compound; space group; system; theory; remark; result
(110) monoclinic K6Cl5Br surface; P2/m, no. 10; 7.9 Å thick layer; PBE; -; conduction band minimum below the vacuum level 1.9 eV
ReCoSi2; P21; (001) surface, 14.0 Å film; PBE; doubtful: it includes the strain energy of another functional's geometry; γ_surf 2.4 J/m2